* monoclinic ZnBr3 [#5]: DFT (PBEsol) (remark: doubtful) electron effective mass 1.42 m_e
* tetragonal In2AlP2As [#119]: PET-OMAD-S+D3(BJ) (machine-learned potential) shear modulus (Hill average) 30.69 GPa, Young's modulus (Hill average) 80.58 GPa, elastic constant C11 121.7 GPa, elastic constant C12 36.96 GPa, elastic constant C13 58.39 GPa, elastic constant C33 95.56 GPa
* HfPdCu [P4/nmm]: TM formation energy -0.48 eV/atom
* orthorhombic CsRb3TeHI [#44]: PBEsol+D3(BJ) hole mass (harmonic mean over directions) 1.134 m_e, energy of mixing from Cs4TeHI and Rb4TeHI in the I4mm structure 18.20 meV/atom
* monoclinic HfTa2Nb2 [#12]: DFT (PBEsol) (remark: without LO-TO splitting) highest zone-center phonon 159 cm-1
* monoclinic BaSrAu4Ag2Zn4 [#12]: DFT (PBEsol) density of states within about 0.4 eV of the Fermi level 0.358 states/eV per atom, shear modulus (Hill average) 26.10 GPa, Young's modulus (Hill average) 69.76 GPa, highest zone-centre vibration of the computed cell 183.4 cm⁻¹, energy of mixing from SrAu2AgZn2 and BaAu2AgZn2 in the P-3m1 structure 3.848 meV/atom, Poisson's ratio (Hill average) 0.336
* Nb2AuC [P63/mmc]: DFT (r2SCAN) density of states within about 0.2 eV of the Fermi level 0.506 states/eV per atom
* monoclinic WF5 (tungsten(V) fluoride) [#15]: rVV10 volume 13.9 Å³/atom